{"compound": "C11b AlCr₂", "space_group": "I4/mmm", "system": "Y incorporated on the Cr sublattice (Y_{Cr}), 1/18 substitution", "method": "r²SCAN", "length of lattice vector a [Å]": 2.992, "c [Å]": 8.705, "average bond length at the dopant site (4 nearest neighbors) [Å]": 2.580, "lattice volume change on a per-atom basis [%]": 5.189}
{"compound": "Zn₂Ag₈SrBa", "space_group": "P6̄m2", "method": "r²SCAN", "DOS near E_F (about ±0.4 eV) [states/eV per atom]": 0.368, "G_H [GPa]": 23.40, "Hill-averaged Young's modulus [GPa]": 62.76, "elastic stiffness coefficient c11 [GPa]": 94.04, "elastic stiffness coefficient c12 [GPa]": 43.55, "elastic stiffness coefficient c13 [GPa]": 52.38}
{"compound": "Al₂AgTi", "space_group": "I4̄m2", "method": "EAM (force field)", "remark": "doubtful: it relaxed to a cell whose proportions differ from the given one's by over 8%", "elastic stiffness coefficient c44 [GPa]": 29.19, "ν (Hill average)": 0.385, "polycrystalline P-wave velocity [km s⁻¹]": 4.653, "isotropic aggregate V_S [km s⁻¹]": 2.011, "θ_D from the mean sound velocity [K]": 261.4}
{"compound": "InPd₄Pt₂(110) surface", "space_group": "C2/m", "system": "film 10.7 angstroms in thickness", "method": "r²SCAN+SOC", "electron work function [eV]": 4.8}
{"compound": "HfMnAs₂", "space_group": "P3̄m1", "system": "Sb incorporated on the As sublattice (Sb_{As}) (next to 3 Hf and 3 Mn), 1/16 substitution", "method": "GGA-PBEsol", "DOS near E_F (about ±0.4 eV) [states/eV per atom]": 0.530, "spin polarization near E_F [%]": -6.74, "total spin moment per cell [Bohr magnetons]": 24.7, "largest local spin magnetic moment μ_spin [Bohr magnetons]": 3.258}
{"compound": "Ti5In3", "space_group": "P63/mcm", "system": "neutral N interstitial, 32-atom cell, In-rich", "method": "PET-OMat-S (machine-learned potential)", "energy of formation [eV]": -4.3}
{"compound": "NiZr₂AsP", "space_group": "P6₃/mmc", "system": "neutral Ni-on-As antisite defect (Ni_{As}), supercell size: 30 atoms", "method": "r²SCAN", "DOS near E_F (about ±0.4 eV) [states/eV per atom]": 0.407}
{"compound": "PbZnF₆", "space_group": "R3̄", "system": "Au incorporated on the Zn sublattice (Au_{Zn}), 1/4 substitution", "method": "HSE", "remark": "doubtful", "theoretical width of the largest electronic gap close to E_F [eV]": 1.658}
{"compound": "AlCuLu(101̄0) surface", "space_group": "P6̄2m", "system": "film 6.0 angstroms in thickness", "method": "HSE", "remark": "doubtful", "DOS near E_F (about ±0.2 eV) [states/eV per atom]": 0.695}
{"compound": "BiAu₂In", "space_group": "Pmmn", "system": "Cd incorporated on the In sublattice (Cd_{In}), 1/8 substitution", "method": "SOGGA", "DOS near E_F (about ±0.4 eV) [states/eV per atom]": 0.374}
{"compound": "SnTi₃", "system": "(110) surface slab, thickness ≈ 10 Å, In substituted for the outermost Sn", "method": "GGA-PBEsol", "total magnetic moment per atom [μ_B/atom]": 0.1}
{"compound": "TaHfTiSe₆", "space_group": "P3m1", "system": "neutral Se vacancy defect (v_{Se}) (site 4 of 6), 36-atom cell, chemical potentials of the pure elements", "method": "MACE-MPA-0 (machine-learned potential)", "remark": "doubtful: it includes the strain energy of another functional's geometry", "energy of formation [eV]": 2.1}
{"compound": "CuAuCs₄As₂", "space_group": "C2/m", "method": "r²SCAN", "length of lattice vector a [Å]": 7.792, "b [Å]": 11.21, "c [Å]": 6.587}
{"compound": "Cu₂Au₄Ni", "space_group": "I4/mmm", "system": "neutral Ni vacancy defect (v_{Ni}), 28-atom cell, chemical potentials of the pure elements", "method": "GGA-PBEsol", "energy of formation [eV]": 0.7}
{"compound": "NbTi₂Ge₂", "space_group": "P4/mbm", "method": "SevenNet-0 (machine-learned potential)", "lowest zone-center optical phonon frequency (negative if imaginary) [cm^-1]": 56.78}
{"compound": "InCr₄GeC₂", "space_group": "P6̄m2", "system": "Al incorporated on the Ge sublattice (Al_{Ge}), 1/4 substitution", "method": "DFT-LDA", "DOS near E_F (about ±0.4 eV) [states/eV per atom]": 1.097, "largest local spin magnetic moment μ_spin [Bohr magnetons]": 0.186}
{"compound": "Hf2IrAl8", "space_group": "P4/mmm", "system": "neutral C interstitial, 33-atom cell, from the pure elements", "method": "r²SCAN", "energy of formation [eV]": 0.6}
{"compound": "Al₅Ni₂Rh₂Ir(112̄0) surface", "space_group": "R3m", "system": "film 4.2 angstroms in thickness", "method": "HSE", "remark": "doubtful: it includes the strain energy of another functional's geometry", "surface energy γ [J/m^2]": 2.0}
{"compound": "SnSc₃CN", "space_group": "P3̄m1", "system": "S incorporated on the N sublattice (S_{N}), 1/6 substitution", "method": "r²SCAN", "DOS near E_F (about ±0.4 eV) [states/eV per atom]": 0.354}
{"compound": "Sn3Si5C6Ge2", "space_group": "P1", "system": "P substituting for C (site 4 of 6), 1 in 12", "method": "HSE", "remark": "doubtful: the cells may differ in a second way, such as a distortion that only some of them made, so their differences needn't come from the stated change", "DOS near E_F (about ±0.4 eV) [states/eV per atom]": 0.139}
{"compound": "Mn₂ErSi₂", "space_group": "I4/mmm", "system": "La incorporated on the Er sublattice (La_{Er}), 1/5 substitution", "method": "PBEsol+DMFT", "maximum long-time d-shell magnetic moment in the paramagnetic phase [Bohr magnetons]": 1.865, "largest equal-time local magnetic moment of any d shell [Bohr magnetons]": 2.567}
{"compound": "Hg₃MgSTe₃", "space_group": "Pm", "method": "MACE-MPA-0 (machine-learned potential)", "G_H [GPa]": 13.83, "Hill-averaged Young's modulus [GPa]": 36.82, "max. Γ phonon freq. (computed cell) [cm^-1]": 273.8, "ν (Hill average)": 0.331, "polycrystalline P-wave velocity [km s⁻¹]": 2.932, "isotropic aggregate V_S [km s⁻¹]": 1.473}
{"compound": "AlKSiO₄", "space_group": "I4̄", "system": "neutral interstitial Si (Siᵢ), supercell size: 28 atoms", "method": "HSE", "theoretical width of the largest electronic gap close to E_F [eV]": 2.990, "theoretical HOMO-LUMO gap [eV]": 2.307, "total spin moment per cell [Bohr magnetons]": 2, "largest local spin magnetic moment μ_spin [Bohr magnetons]": 0.553}
{"compound": "AuSrP(112̄0) surface", "space_group": "P6₃/mmc", "system": "film 6.5 angstroms in thickness", "method": "sX-LDA", "theoretical electronic band gap [eV]": 0.2}
{"compound": "P₂Se", "space_group": "P2₁/m", "system": "Sb incorporated on the Se sublattice (Sb_{Se}), 1/8 substitution", "method": "r²SCAN+D3(BJ)", "ΔE_sub [eV]": 0.8}
{"compound": "Mn₂TiSb(110) surface", "space_group": "Fm3̄m", "system": "film 6.4 angstroms in thickness", "method": "r²SCAN", "remark": "doubtful", "surface energy γ [J/m^2]": 1.1}
{"compound": "Zr₄C₂NO", "space_group": "Cmmm", "method": "GGA-PBEsol", "mean atomic volume [Å^3/atom]": 12}
{"compound": "Nb₂ZrHfN₄", "space_group": "C2/m", "system": "F incorporated on the N sublattice (F_{N}) (next to 2 Hf, 3 Nb and 1 Zr), dopant: F, 4.17%", "method": "HSE", "DOS near E_F (about ±0.4 eV) [states/eV per atom]": 0.205}
{"compound": "Zn₂Sr(101̄0) surface", "space_group": "P6₃/mmc", "system": "film 5.0 angstroms in thickness", "method": "GGA-PBEsol", "remark": "doubtful", "DOS near E_F (about ±0.2 eV) [states/eV per atom]": 0.523}
{"compound": "NiPd₂Pt₂Fe₄", "system": "(100) surface slab, slab thickness of about 11 Å, indexed in the ordered cell, Pd atoms nearest the surface replaced with Mn", "method": "GGA-PBEsol", "electron work function [eV]": 4.2}
{"compound": "Rh5Zn", "space_group": "P4/mmm", "system": "(101) surface, 5.2 Å film", "method": "HSE", "DOS near E_F (about ±0.2 eV) [states/eV per atom]": 0.784}
{"compound": "GaNaCl₄", "space_group": "P2₁2₁2₁", "system": "Cd incorporated on the Na sublattice (Cd_{Na}), 1/4 substitution", "method": "AM05", "theoretical width of the largest electronic gap close to E_F [eV]": 2.599, "theoretical HOMO-LUMO gap [eV]": 0.000}